First-principles data

According to PBEsol at r²SCAN's lattice, Si on Al's site in zinc-blende AlAs (space group F-43m) (charge +1, Td symmetry) has an average distance between the defect Si and its 4 neighbouring As atoms in a supercell of 64 lattice sites sampled at a single k-point of 2.397 Å.